Simulation summary

Formula; Symmetry; Theory; Excess enthalpy over a mechanical mixture of Cc Ga2S2Te and Cc In2S2Te [meV per atom]
ordered In1.5Ga0.5S2Te; #1; SCAN+rVV10; 4.661